Calculated properties

crystal	symmetry	system	functional	remark	A_iso(²⁹Si) [MHz]	silicon-29 dipolar hyperfine coupling constant (A∥ − A_iso)/2 [MHz]
4H-silicon carbide	P63mc	Ga_{Si}-H_{i} complex, 4H polytype, charge -1, spin 1/2, on the quasi-cubic site of Si, about Cs symmetry, nucleus: Si with 4 C at 1.87 to 1.91 Å and 1 H at 1.95 Å, 1.95 Å from the atom with the most spin, mean of 2 alike	r2SCAN on HSE06 geometries	this charge is never the stable one; the isotropic part lacks core polarization	-30.6	0.94